Calculated properties

ferroelectric orthorhombic hafnia, Ta on the Hf site (Ta(Hf)), spin magnetic moments of 1 and 0 μB in charge states -2 and -3, respectively, metastable in charge state -3 by DD-r2SCAN (remark: one charge is never the lowest (negative U)) → (2-/3-) charge transition level above the VBM 5.82 eV, (2-/3-) charge transition level below the CBM 1.06 eV